Simulation summary

| compound | symmetry | case | functional | remark | result | experiment |
|---|---|---|---|---|---|---|
| PbSr | Cmcm | uniaxial strain ε = +2% along [100] | MACE-MPA-0 (machine-learned potential) | - | E(ε) − E(0) 2.098 meV/atom; σ (uniaxial, tension positive) 0.911 GPa | - |
| wurtzite indium(III) antimonide | P6_3mc | sheared by +2.25% between the [0001] and [11-20] axes | DFT-PBEsol | - | mean nearest-neighbor separation 2.817 Å; shortest Sb–neighbor distance in the first coordination shell 2.817 Å; distance from Sb to its farthest first-shell neighbor 2.831 Å | - |
| Y6ScGaN8 | C2/m | +0.5% uniaxial strain along [001] | DFT-PBE | - | lattice parameter a 22.09 Å; unit-cell edge length b 3.376 Å; cell length c 5.960 Å; density ρ 5.713 g/cm³; mean nearest-neighbor separation 2.358 Å; shortest Y–neighbor distance in the first coordination shell 2.371 Å | - |
| zinc(II) oxide (ZnO) | - | 2D form, isotropic in-plane strain of +0.75% | MACE-MPA-0 (machine-learned potential) | - | E(ε) − E(0) 2.235 meV/atom; mean in-plane stress (σ_xx + σ_yy)/2 (negative in compression) 1.135 N/m | - |
| MgIn | P4/mmm | +2% biaxial strain in the (110) plane, other dimensions held | DFT-PBE | - | calculated VBM–CBM gap 0.00 eV | - |
| YGaN2 | R-3m | - | DFT-PBE | - | calculated minimum direct band gap 1.954 eV | - |
| ordered MoSe0.5S1.5 | P3m1 | - | GFN1-xTB (tight binding) | doubtful: it relaxed to a cell whose proportions differ from the given one's by over 8% | volume 18.5 Å³/atom | - |
| Au2PbSnO4 | P-3m1 | at 10 GPa | DFT-PBEsol | - | density of states within about 0.2 eV of the Fermi energy 0.319 states/eV per atom | - |
| GeO6Sc2Ti | R3 | - | DFT-PBE | doubtful: it includes the strain energy of another functional's geometry | heat of formation -2.79 eV per atom | - |
| C2Mo3 | P6_3/mmc | - | DFT (r2SCAN) | - | calculated VBM–CBM gap 0.00 eV | band gap 0 eV (complex hexagonal, a metal, no gap) |
| N3NbTa2 | P-6m2 | uniaxial strain ε = -0.8% along [1-100] | MACE-MPA-0 (machine-learned potential) | - | volume 10.9 Å³/atom | - |
| BFe2Ni | I-4 | (001) in-plane biaxial strain of +1.5% | DFT-PBEsol | - | lattice parameter a 8.528 Å; cell length c 4.104 Å; density ρ 8.064 g/cm³; mean nearest-neighbor separation 2.108 Å; shortest Ni–neighbor distance in the first coordination shell 2.085 Å; distance from Ni to its farthest first-shell neighbor 2.679 Å | - |
| AgInOSe | Pmm2 | - | DFT (LDA) | doubtful: it includes the strain energy of another functional's geometry | heat of formation -0.20 eV per atom | - |
| BaO9Pb2Ti3 | Cmmm | - | DFT-PBEsol | - | density ρ 7.581 g/cm³; mean nearest-neighbor separation 2.127 Å; lattice parameter a 5.577 Å; unit-cell edge length b 16.71 Å; cell length c 3.944 Å; ⟨d⟩ from the Pb site to its 12 NNs 2.782 Å | - |
| ordered Rb0.5Na1.5O | P-3m1 | in the RbAg3O2 lattice | DFT (LDA) | doubtful: the gap is so narrow that the bands may be inverted | electron effective mass 0.20 m0 | - |
| CoFe3S2Se2 | Pm | - | PET-OMat-S (machine-learned potential) | - | lowest optical phonon frequency at Γ (imaginary shown as negative) 122.5 cm⁻¹ | - |